wurtzite ZnO (space group P6_3mc), complex of substitutional S on the O site and substitutional N on the O site, charge +2, spin 1/2, about C1 symmetry, nucleus: Zn with 3 O at 1.95 to 1.97 Å and 1 N at 2.05 Å, 2.05 Å from the atom with the most spin by r2SCAN on HSE06 geometries -> quadrupole coupling constant of ⁶⁷Zn 14.6 MHz, Voronoi spin population of the atom 0.007 electrons